{"compound": "HfZr₂N₃", "space_group": "P-3m1", "method": "r2SCAN", "remark": "doubtful: it includes the strain energy of another functional's geometry", "E_f [eV/atom]": -2.00}
{"compound": "BN", "space_group": "Fmm2", "method": "rev-vdW-DF2", "E_f [eV/atom]": -1.35, "experiment": "BN (phase not stated): formation enthalpy -254.4 kJ/mol (298 K)"}
{"compound": "Pt4Ga7Al", "space_group": "Amm2", "method": "rSCAN", "remark": "doubtful: it includes the strain energy of another functional's geometry", "E_f [eV/atom]": -0.68}
{"compound": "ZrCoNiSi₂", "space_group": "I-4m2", "method": "PBE", "E_f [eV/atom]": -0.78}
{"compound": "GdGaO3", "space_group": "R3c", "method": "PBE", "E_f [eV/atom]": -2.60}
{"compound": "InBNP", "space_group": "R3m", "method": "PBEsol", "E_f [eV/atom]": -0.23}
{"compound": "Y2ScAlN4", "space_group": "Pmm2", "method": "PET-OMAD-S (machine-learned potential)", "E_f [eV/atom]": -1.56}
{"compound": "Zr₃TiGaAl₃", "space_group": "Pm", "method": "PBEsol", "remark": "doubtful: it includes the strain energy of another functional's geometry", "E_f [eV/atom]": -0.45}
{"compound": "HfSiCSn", "space_group": "Pmm2", "method": "PBEsol", "E_f [eV/atom]": 0.37}
{"compound": "HfPtS₄", "space_group": "C2/m", "method": "rVV10", "E_f [eV/atom]": -1.00}
{"compound": "In2GaAs3", "space_group": "Imm2", "method": "PBE+D3(BJ)", "E_f [eV/atom]": -0.21}
{"compound": "BiGaSe₂Te", "space_group": "R3m", "method": "PBE+D3(BJ)", "E_f [eV/atom]": -0.31}
{"compound": "LaNi₂Sn₂", "space_group": "I4/mmm", "method": "rev-vdW-DF2", "E_f [eV/atom]": -0.55}
{"compound": "IrPb", "space_group": "P6/mmm", "method": "PBEsol", "E_f [eV/atom]": 0.32}
{"compound": "Al₄TeSe₂S", "space_group": "P3m1", "method": "PBE+D3(BJ)", "E_f [eV/atom]": -0.59}
{"compound": "Lu₂GaAlO₆", "space_group": "Cm", "method": "WC", "E_f [eV/atom]": -3.04}
{"compound": "PdAuSn₈", "space_group": "C222", "method": "AM05", "remark": "doubtful: it includes the strain energy of another functional's geometry", "E_f [eV/atom]": -0.19}
{"compound": "Cs2Sn2Cl3Br3", "space_group": "P-4m2", "method": "PBEsol", "remark": "doubtful: it includes the strain energy of another functional's geometry", "E_f [eV/atom]": -1.40}
{"compound": "Ru3Mo2NiCu2", "space_group": "C222", "method": "PBEsol", "E_f [eV/atom]": 0.14}
{"compound": "LaTi₂NbO₇", "space_group": "Cmcm", "method": "MACE-MPA-0 (machine-learned potential)", "E_f [eV/atom]": -3.03}
{"compound": "Sr₂ScNbO₆", "space_group": "Amm2", "method": "PBE", "remark": "doubtful: it includes the strain energy of another functional's geometry", "E_f [eV/atom]": -3.04}
{"compound": "KZnBi", "space_group": "P4/nmm", "method": "LDA", "E_f [eV/atom]": -0.24}
{"compound": "Mn₆AuAlC₂", "space_group": "P4/mmm", "method": "r2SCAN", "remark": "doubtful: it includes the strain energy of another functional's geometry", "E_f [eV/atom]": -0.17}
{"compound": "TiMoS₂Se₂", "space_group": "P-6m2", "method": "PBE+D3(BJ)", "E_f [eV/atom]": -0.99}
{"compound": "MgHg₄Se₅", "space_group": "I-4m2", "method": "PBEsol", "E_f [eV/atom]": -0.40}
{"compound": "HgSO₄", "space_group": "F-43m", "method": "WC", "E_f [eV/atom]": -0.76, "experiment": "HgSO4 (Pmn21): formation enthalpy -704.17 kJ/mol (298 K)"}
{"compound": "BeGeSb₂", "space_group": "P3m1", "method": "PET-OMAD-S (machine-learned potential)", "E_f [eV/atom]": 0.11}
{"compound": "Pb₃C₂Ge", "space_group": "P3m1", "method": "PET-OMat-S (machine-learned potential)", "E_f [eV/atom]": 1.11}
{"compound": "Li₃Ge₂", "space_group": "P4/mbm", "method": "PBEsol", "E_f [eV/atom]": -0.28}
{"compound": "ZnPbS₂", "space_group": "P-6m2", "method": "rev-vdW-DF2", "E_f [eV/atom]": -0.51}
{"compound": "Ru2MoGe2Si4", "space_group": "Cm", "method": "PBE", "E_f [eV/atom]": -0.28}
{"compound": "ReSSe", "space_group": "P-3m1", "method": "LDA", "remark": "doubtful: it includes the strain energy of another functional's geometry", "E_f [eV/atom]": -0.31}